When F on O's site next to Ga on Hf's site in HfZrO4 (space group Pc) (polar orthorhombic phase, Hf and Zr in alternate (001) planes, charge 0, on the O site with 2 Hf at 2.04 to 2.13 Å and 1 Zr at 2.17 Å) is calculated with r2SCAN (remark: such values missed their lab check), the initial-state O 1s binding-energy shift from the perfect crystal (one atom 4.0 Å from the defect's centre) is 0.13 eV, the initial-state O 1s binding-energy shift from the perfect crystal (one atom 4.9 Å from the defect's centre) is 0.17 eV and the initial-state O 1s binding-energy shift from the perfect crystal (one atom 5.5 Å from the defect's centre) is -0.14 eV. When the gas-phase dissociative ionization e⁻ + Rh(hfac)(CO) → Rh(CO)⁺ + hfac + 2 e⁻ (hfac: hexafluoroacetylacetonato) is calculated with PBE0-D3(BJ)//ωB97X-D3(BJ) (remark: not checked against measurements), the thermochemical threshold energy at 0 K is 11.47 eV. We ran transition-state theory on r²SCAN+rVV10 on the etch step (*O)3SiF + HF(g) → (*O)2SiF2 + *OH (HF breaking the Si-O back bond) on amorphous SiO2 with 4.1 OH per nm² (at a site where one Si atom starts bonded to F at 1.58, O at 1.60, O at 1.61, O at 1.63 Å, 1.45 nm² cell) (remark: this method missed its lab check on barriers; one patch of a glass that a learned potential made; one site of one small amorphous model; the reference surface relaxed to a lower form; the surface is metastable, as it has a lower form) and found that its log10 of the rate of crossing the barrier in s⁻¹ (from the gas at 1 Torr, per free site, 25 °C) is -9.8, its log10 of the rate of crossing the barrier in s⁻¹ (from the gas at 1 Torr, per free site, 250 °C) is -4.6, its log10 of the rate of crossing the barrier in s⁻¹ (from the gas at 1 Torr, per free site, 600 °C) is -1.7, its log10 of the rate constant of crossing the barrier in s⁻¹ (from the adsorbed state, 25 °C) is -7.3, its log10 of the rate constant of crossing the barrier in s⁻¹ (from the adsorbed state, 250 °C) is 1.1 and its log10 of the rate constant of crossing the barrier in s⁻¹ (from the adsorbed state, 600 °C) is 5.6. We ran r²SCAN+rVV10 on Si-doped tetragonal Hf0.5Zr0.5O2 (P42/nmc) with 6.25% of the cation sites substituted (in-plane cell vectors of the polar phase's (111) plane scaled by 0% biaxial strain, own orientation of lowest energy, one special quasi-random Hf15Zr15Si2O64 cell) (remark: this method missed its lab check; the tetragonal cell is distorted, and is tetragonal only on average) and found that its energy relative to the polar Pca21 film is -22.0 meV per formula unit. We ran HSE06 on Zn on Si's site in β-Si3N4 (space group P63/m) (in its lowest form at each charge) (remark: the supercell may bias an open shell's anisotropy; not checked against measurements) and found that its slope of the formation energy with tensile biaxial strain in the (001) plane (charge -1, Fermi level at the valence band top) is -246 meV/%, its slope of the formation energy with tensile strain under uniaxial stress along [100] (charge -1, Fermi level at the valence band top, minimum over orientations) is -103 meV/% and its slope of the formation energy with tensile strain under uniaxial stress along [100] (charge -1, Fermi level at the valence band top, maximum over orientations) is -20 meV/%. We ran RPBE on the Ti-doped (20-21)[1-210] symmetric tilt GB in hcp Ru (one segregated atom for every 0.72 nm² of boundary) (remark: the same calculation in r2SCAN missed its lab check) and found that its segregation energy from a substitutional site in bulk Ru (negative if bound) (most stable site) is -0.48 eV. When the reaction HfCp(NMe2)3 → Hf(C5H5)(NMe2)2* + NMe2* (HfCp(NMe2)3 = (cyclopentadienyl)tris(dimethylamido)hafnium) at a full inhibitor layer of isopropanol (bound by iPrOH → C3H7O* + ½ H2; 4.0 per nm²) on bare W(110) slab (1.48 nm² periodic slab model) is calculated with r²SCAN+rVV10, the reacting Hf-N distance at the transition state is 2.93 Å and the reacting N-W distance at the transition state is 2.44 Å. When the reaction cyclo[CH(SiH)CHCHCHCH]* → (Cp)* + SiH* on Co/Si-terminated CoSi(100) is calculated with optB88-vdW//rev-vdW-DF2 (remark: not checked against measurements), the reaction energy (each species adsorbed separately) is 0.27 eV. We ran HSE06 on a Li-for-Si substitution in 4H-SiC (space group P63mc) (Wyckoff 2a site, 4-fold coordinated by C, mean neighbour distance 1.88 Å) (remark: a charge may not be stable) and found that its highest stable charge is 1 e and its lowest stable charge is -3 e. When the aqueous conversion of [Ru(C2H3O2)2(H2O)4]⁺ (octahedral, doublet, ligand bound by 2 carboxyl O) to [Ru(C2H3O2)2(H2O)3]⁺ (octahedral, doublet, ligand bound by 3 carboxyl O) (balanced by liquid water; ligand, in any protonation state: acetate) is calculated with PBE0-D3(BJ)/SMD//B3LYP-D4 with no outer waters (remark: not checked against measurements), the standard Gibbs energy change at 25 °C is 11.7 kJ/mol. When gaseous ScHEt2⁻ (doublet, rearranged, anion of: diethylhydridoscandium) is calculated with ωB97X-D3(BJ), the shortest Sc-H distance is 1.920 Å and the shortest Sc-C distance is 2.239 Å. When the reaction TaCp(CO)* → Ta(Cp)* + CO* on N-terminated ε-TaN(10-11) is calculated with rev-vdW-DF2 (remark: this method puts whole depositions too far uphill), the reaction energy (each species adsorbed separately) is 1.08 eV.